Calculated properties

Formula	Space group	System	Functional	Remark	Result
Sc2Ge5	No. 65	-	r2SCAN	-	heat of formation -0.31 eV/atom
InAlNbSe5	No. 1	-	r²SCAN+rVV10	-	highest magnetic moment on any atom 0.59 Bohr magnetons; magnetization 0.00 T; ferromagnetic stabilization energy relative to the lowest competing magnetic order -13 meV per magnetic atom
YV6S8	No. 148	double counting: fixed, bands: r2scan, kelvin: 600	r²SCAN+DMFT at 600 K with a fixed double counting, paramagnetic	-	paramagnetic DMFT band gap 0.0 eV; largest dynamically screened local magnetic moment along a single axis in the paramagnetic phase (DMFT) 0.47 Bohr magnetons; largest single-axis instantaneous local moment from dynamical mean-field theory 1.88 Bohr magnetons
GeAs2S5	No. 14	-	r²SCAN+rVV10	-	heat of formation -0.23 eV/atom
Ca2Ni9O13	No. 8	-	r2SCAN	the magnetic order is undecided	magnetic moment per atom 0.08 μ_B/atom
ordered Zr2.5Ti0.5N	No. 51	-	r2SCAN	-	volume 17.4 Å3/atom
MnInF3	No. 198	-	r²SCANh	-	magnetic moment per atom 0.00 μ_B/atom
CaSn(CO3)2	No. 7	-	r2SCAN	-	volume 13.2 Å3/atom
Ni2NbO5	No. 2	-	HSE06	-	magnetic moment per atom 0.00 μ_B/atom
Cu3Si3B2	No. 2	-	r2SCAN	-	heat of formation 0.07 eV/atom
anti-PbO-type CoSe	-	-	r2SCAN	-	magnetic moment per atom 0.00 μ_B/atom
CoSe2	No. 61	-	r2SCAN	-	magnetic moment per atom 0.33 μ_B/atom
AgTiF6	P-1	-	r2SCAN	-	highest magnetic moment on any atom 0.61 Bohr magnetons; magnetization 0.00 T; ferromagnetic stabilization energy relative to the lowest competing magnetic order -5 meV per magnetic atom
Fe7Ni2Al	P4/mmm	double counting: fixed, bands: r2scan, kelvin: 600	r²SCAN+DMFT at 600 K with a fixed double counting	-	DMFT magnetic-ion character of the band-edge states (lesser of the two edge values, 0 if there is no gap or a broad band defines it) 0.00 %
SrW4Ge	Pmma	-	r2SCAN	-	heat of formation -0.13 eV/atom
K3SbSe4	R3c	-	r²SCAN+rVV10	-	heat of formation -1.03 eV/atom